Within r2SCAN+rVV10, wurtzite ZnO with Ge on 4.17% of the cation sites and compensating vacancies on 4.17% of the cation sites (stress-free, one quasi-random Zn44Ge2O48 cell) (remark: not checked against measurements) is found to have an ε⊥^S (static, E ⊥ c) of 8.86 and a clamped static relative permittivity along the c axis of 10.29. Within r2SCAN+rVV10, w-AlN:Y with Y at 33.3% of cation sites ((0001)-oriented film at +3% biaxial strain, single Al32Y16N48 special quasirandom structure) (remark: not checked against measurements) is found to have an ε⊥^S (static, E ⊥ c) of 11.14 and a clamped static relative permittivity along the c axis of 15.01. Within LDA, w-Al0.67Sc0.33N:B with B at 8.33% of cation sites ((0001)-oriented film at -3% biaxial strain, single Al28Sc16B4N48 special quasirandom structure) (remark: not checked against measurements) is found to have an ε⊥^S (static, E ⊥ c) of 10.86 and a clamped static relative permittivity along the c axis of 15.04. wurtzite GaN with Ca on 4.17% of the cation sites and Ti on 4.17% of the cation sites (stress-free, one quasi-random Ga44Ca2Ti2N48 cell) was studied in PBEsol (remark: not checked against measurements), where its ε⊥^S (static, E ⊥ c) equals 10.65 and its clamped static relative permittivity along the c axis equals 11.95.